PBEsol ΔSCF on r2SCAN+rVV10 geometries predicts that a V atom (in Cl2H2O2V; bonded to 2 O and 2 Cl, and to O of the surface) of the adsorbed product of the step O-VOCl2* + H2O → O-VCl2(OH)2* (earlier: VOCl3 binds at O-H and loses Cl as HCl) on (101) face of alpha-cristobalite SiO2 carrying 4.9 hydroxyls per square nanometre as single silanols (surface concentration Γ = 0.61 nm⁻²) (remark: not checked against measurements; the product may have lower forms; less sure, as electrons probably drifted into a level that the hole pulls down; less sure for a transition metal in a compound) has a V 2p3/2 CLS (ref. V bonded to O and 3 Cl in VOCl3 gas) of -0.55 eV.